{"formula": "Ni2Si", "sg": "Pnma", "case": "P trapped at a vacancy of Si", "xc": "r2SCAN", "remark": "not checked against measurements; the lowest interstitial has a host atom off its site, which may take a high barrier to reach; in the undisturbed crystal it would dissolve less, bind to vacancies more strongly and perhaps move faster", "log₁₀ c_v for 50% P trapping at 100 °C (c_v in vacancies per host atom)": -68.0, "log₁₀ c_v for 50% P trapping at 400 °C (c_v in vacancies per host atom)": -38.0, "log₁₀ c_v for 50% P trapping at 800 °C (c_v in vacancies per host atom)": -24.1}
{"formula": "an extra Ni atom in amorphous LaAlO3", "case": "mean over cells' lowest sites", "xc": "r²SCAN+rVV10 on r²SCAN geometries", "remark": "not checked against measurements; a learned potential made the glass; charge or spin leaves the guest in some cells", "E(0/-) - E_VBM [eV]": 3.87}
{"formula": "thermal W ALD on W(110) (WCl₅/purge/AlH₃(N(CH₃)₃)/purge)", "case": "doses: 10 Pa for 2 s then 100 Pa for 10 s, with 5 s purges", "xc": "a mean-field microkinetic model on RPBE//rev-vdW-DF2 (worse than guessing on published processes)", "remark": "this model missed its lab check; saturation is unsure, as dense layers rebuild the surface; the cycles deposit an excess of the co-reactant's metal, off the film's composition, with solid WC favoured; the co-reactant alone keeps depositing its own metal", "net W GPC at 300 °C [atoms/nm²]": 8.6, "net W GPC at 400 °C [atoms/nm²]": 14}
{"formula": "Al3 Ni2", "sg": "#164", "case": "Cu_Al, energetically preferred site among the inequivalent ones", "xc": "r2SCAN", "remark": "not checked against measurements", "defect formation energy of dissolved Cu, chemical potentials fixed by bulk Cu and bulk Al [eV]": 1.43}
{"formula": "elementary step HI_ad → H_ad + I_ad on the Mo(110) surface in the presence of 2.9 coadsorbed (CH₃)₃CN per nm²", "case": "simulation cell of 1.75 nm² in the surface plane", "xc": "rev-vdW-DF2", "remark": "this method missed its lab check on clean surfaces' barriers; the saddle is mainly another motion than the bond's breaking", "intrinsic activation energy of the surface step, from the adsorbed reactant [eV]": 0.10, "transition-state energy relative to the separately adsorbed products [eV]": 2.72}
{"formula": "Hf impurity at the (112̄2) symmetric tilt boundary with [11̄00] tilt axis in hexagonal close-packed Ru", "case": "solute swapped for a Ru atom 1.2 Å from the plane of the boundary, one per 0.95 nm² of boundary area", "xc": "r2SCAN", "remark": "this method missed its lab check", "segregation energy ΔE_seg from a bulk Ru substitutional site (negative if bound) [eV]": -0.20}
{"formula": "In₂O₃ in the amorphous state", "case": "In atom (bonded to 6 O; 2.74 Å from the defect) at interstitial H (charge -1; as a hydroxyl; nearest metals In at 2.6 Å, In at 2.7 Å, In at 2.7 Å, In at 2.9 Å and In at 2.9 Å)", "xc": "r2SCAN", "remark": "such values missed their lab check, which had only other elements; a learned potential made the glass; metals trap two of the electrons, and in HSE06 such forms are almost never as stable as charge +1; includes a lasting rearrangement of the glass; the sign means little, as η is near 1", "¹¹⁵In nuclear quadrupole coupling constant (C_Q) [MHz]": -87, "EFG asymmetry parameter η": 0.90}
{"formula": "p(2×2)-O/Ir(111) (0.25 ML, fcc hollow)", "case": "surface O atom (bonded to 2 Ir, and to Ti of the adsorbate; 0.3 Å above the adsorbate-free surface's top heavy atom) beside reacted TiBr4 (split into Br3Ti (on Ir and O) and Br (on Ir)), adsorbed at an areal density of 0.98/nm²", "xc": "r²SCAN+rVV10", "remark": "other products may be lower", "minimum O–Ir bond length [Å]": 2.07, "longest O–Ir bond length [Å]": 2.14, "r(O_surf–Ti_ads) [Å]": 2.00}
{"formula": "β-Si₃N₄(0001) with a mixed termination of 6.0 NH₂ nm⁻² and 6.0 NH nm⁻²", "case": "etch step (*N)SnF3 + HF(g) → *NH + SnF4(g) (HF breaking the last Sn-N back bond; once the site has reacted with 2 HF; Sn in place of the reacting Si atom; the site also has a dative bond to *NH; the site also has a dative bond to *NH2), periodic slab with a lateral area of 1.50 nm²", "xc": "rev-vdW-DF2//r²SCAN+rVV10", "remark": "r2SCAN+rVV10 missed its lab check on barriers", "barrier height ΔE‡ above the adsorbed pre-reaction complex [eV]": 1.29}
{"formula": "reaction SiH₄* + I* → SiH₃* + HI* on Mo/Si-terminated tetragonal MoSi₂(110)", "xc": "RPBE//rev-vdW-DF2", "remark": "not checked against measurements", "reaction energy with each species adsorbed separately [eV]": 1.16}
{"formula": "Ge(111) with a monolayer of F (one on each outermost Ge atom)", "case": "etch step H(g) → H (on the site's neighbour Ge), with the surface's Ge-Ge parted (the first reaction of H• near the Ge-Ge back bond of (*Ge)2GeF2; once the site has reacted with 1 F2), periodic slab with a lateral area of 1.25 nm²", "xc": "r²SCAN+rVV10", "remark": "not checked against measurements; an adsorbed atom starts beneath the surface", "ΔE (separated reactants → product) [eV]": -1.31}
{"formula": "OH-terminated amorphous SiO₂ (4.1 OH nm⁻²)", "case": "O atom (bonded to H, and to Si of the surface; donating an H bond to O) of intact adsorbed OH, adsorbed at an areal density of 0.69/nm²", "xc": "PBEsol ΔSCF on r²SCAN+rVV10 geometries", "remark": "its lab check passed, but had no case like this; one small patch, and a learned potential made the glass; the surface is metastable, as it has a lower form; a bond of the surface opens", "O 1s core ionization energy (relative to the vacuum level of the surface with no adsorbate, calibrated using one experimental peak) [eV]": 537.75, "O 1s core-level shift with respect to the substrate line [eV]": -0.41}
{"formula": "association equilibrium [Ga(C₂O₄)₂(H₂O)₂]⁻ + C₂O₄²⁻ ⇌ [Ga(C₂O₄)₃]³⁻ + 2 H₂O in water", "case": "ligand, in any protonation state: oxalate", "xc": "PBE0-D3(BJ)/SMD//B3LYP-D4 with 12 explicit outer waters", "remark": "the same calculation in ωB97M-V/SMD missed its lab check; the method's mean absolute error on like measurements is 3.3 log units", "binding constant expressed as log10 K at 25 °C": 3.7}
{"formula": "indium gallium oxide (amorphous, 3 In per 1 Ga)", "case": "In atom (with a share of the trapped electrons; neighbours O at 2.15, 2.15, 2.20, 2.28 and 2.33 Å; nearest metal In at 2.96 Å; 3.13 Å from the defect) at interstitial H (charge -1; as a hydroxyl; nearest metals Ga at 2.4 Å, In at 2.6 Å, In at 2.7 Å, In at 2.8 Å and In at 2.9 Å)", "xc": "LAK ΔSCF on r²SCAN geometries", "remark": "not checked against measurements; a learned potential made the glass; metals trap two of the electrons, and in HSE06 such forms are almost never as stable as charge +1; includes a lasting rearrangement of the glass; without the cell's charged background, about 0.2 eV higher per unit of positive charge", "In 3d core-level binding energy shift relative to the In average in the defect-free film [eV]": -0.55}
{"formula": "ferroelectric orthorhombic HfO₂", "case": "(Y_Hf + N_O) complex, charge +2, at a 3-fold site of O, C1 symmetry, local vibrational mode: the only one", "xc": "PBEsol at r²SCAN's lattice", "remark": "its lab check passed, but had no case like this", "harmonic frequency ω [cm⁻¹]": 936}
{"formula": "hydroxylated wurtzite ZnO(101̄0), with 3.0 terminal OH, 3.0 bridging OH and 3.0 H₂O per nm² of surface", "case": "Ti atom (in C9H21O3Ti; bonded to 3 O, and to O of the surface) of the adsorbed product of the step O-H* + Ti(OiPr)4 → O-Ti(OiPr)3* + iPrOH, adsorbed at an areal density of 0.75/nm²", "xc": "r²SCAN on r²SCAN+rVV10 geometries", "remark": "the product may have lower forms; less sure, as electrons probably drifted into a level that the hole pulls down", "final-state partial charge on Ti from Bader analysis, including the charge of the core hole [e]": 1.99, "adsorbate Bader electron gain in the core-hole state (overstates charge transfer)": 0.43}
{"formula": "HfZrO4", "sg": "Pc", "case": "Ga on Hf's site next to N on O's site, polar orthorhombic phase, Hf and Zr in alternate (001) planes, charge +1, spin 1/2, on the O site with 2 Hf and 1 Zr at a mean 2.11 Å, about C1 symmetry, nucleus: O with 2 Zr at 2.03 to 2.16 Å and 1 Hf at 2.10 Å, 2.61 Å from the atom with the most spin", "xc": "HSE06", "isotropic ¹⁷O HFCC [MHz]": -9.15, "A_dip(¹⁷O) (A∥ = A_iso + 2A_dip) [MHz]": -5.16, "electric quadrupole interaction constant eQV_zz/h of O-17 [MHz]": 1.73, "EFG asymmetry parameter η": 0.27, "spin density integrated over the atom's Voronoi cell [electrons]": 0.030, "N_s↑ − N_s↓ in the atom's PAW sphere [electrons]": 0.001}
{"formula": "wurtzite AlN co-doped with 12.5% Mg and 12.5% Zr on the cation sublattice, with the dopants forming complete columns along the c axis", "case": "σ = 0, Al₃₆Mg₆Zr₆N₄₈ supercell", "xc": "HSE06 on r²SCAN+rVV10 geometries", "remark": "this method missed its lab check", "calculated band gap E_g (counting any defect levels) [eV]": 4.43}
{"formula": "vacant N site close to the coherent, pseudomorphic Al₀.₂₅Ga₀.₇₅N/GaN(0001) interface", "case": "0.9 Å into the GaN from interface 2, the N face, (000-1), of GaN against Al0.25Ga0.75N, total charge +2, reaction: H in the N vacancy → the vacancy + H on a nearby anion", "xc": "HSE06 + transition-state theory with a kT/h prefactor", "remark": "one path at one site in one model; not checked against measurements", "log₁₀ of the forward reaction rate (s⁻¹) including zero-point energy at 125 °C": -16.2, "log₁₀ of the forward reaction rate (s⁻¹) including zero-point energy at 400 °C": -4.1, "log10 of the ZPE-corrected reverse rate constant in s⁻¹ at 125 °C": 3.6, "log10 of the ZPE-corrected reverse rate constant in s⁻¹ at 400 °C": 7.6}
{"formula": "interstitial O near the interface of SiO2 on the polar faces of Al0.25Ga0.75N", "case": "0.4 Å into the amorphous SiO2 from interface 2, the N face, (000-1), of Al0.25Ga0.75N against SiO2, bonded to 1 N + 1 Si at charge +1, bonded to 1 Al + 1 Ga + 1 Si at charge -2", "xc": "TASK", "remark": "one site in one model; not converged with the cell's size; the same calculation in HSE06 missed its lab check", "effective U for charge state -1 [eV]": -1.20}
{"formula": "(100) LiF", "case": "reaction Li* + THF(g) → Li(THF)* at a top Li atom (originally bonded to 5 F), lateral cell area of 1.18 nm²", "xc": "ωB97M-V//r²SCAN+rVV10", "remark": "not checked against measurements", "reaction energy for uptake of the ligand [eV]": -0.54}
{"formula": "the second intermediate in the aqueous cleavage of the Ga-N bond of Ga(OH)F(H2O)-NHGa(OH)2(H2O) (a cluster model of GaN) by HF2⁻", "case": "3 further explicit waters, etchant at 1 mol/L, a path on which the metal first binds the new group; at this point: with the bond whole and a new group other than water on the metal", "xc": "B3LYP-D4/C-PCM", "internuclear distance of the scissile Ga–N bond to the leaving group [Å]": 2.031}
{"formula": "the aqueous cleavage of the Ge-N bond of GeF3-NH2 (a cluster model of the oxidised surface of a nitride of Ge) by HCl", "case": "3 further explicit waters, etchant at 1 mol/L, its parts already together, associative path", "xc": "r²SCAN-D4/SMD//B3LYP-D4", "remark": "this method missed its lab check; the change with temperature is unreliable", "common logarithm of the transition-state theory (TST) rate per bond per second with 1 molar pre-associated etchant at 80 °C": 0.7}
{"formula": "indium gallium oxide (amorphous, 2 In per 1 Ga)", "case": "O atom (neighbours In at 2.12 Å (which has 6 O), In at 2.16 Å (5 O), In at 2.20 Å (7 O), In at 2.27 Å (6 O)), quenched structure 2, no defects, broadening of 1 eV, energy axis shifted so the ZnO peak matches experiment", "xc": "r²SCAN with a full core hole", "remark": "such values missed their lab check; a learned potential made the glass", "oxygen K-edge photoabsorption onset (defined by σ reaching 0.25 Mb) [eV]": 531.65, "O K-edge XAS centroid (528–548 eV) [eV]": 538.52, "O K-edge XANES peak energy (peak 1 of 3) [eV]": 533.3, "O K-edge NEXAFS peak energy (2nd peak out of 3) [eV]": 538.2, "O K-edge absorption peak energy (3rd of 3 peaks) [eV]": 545.6}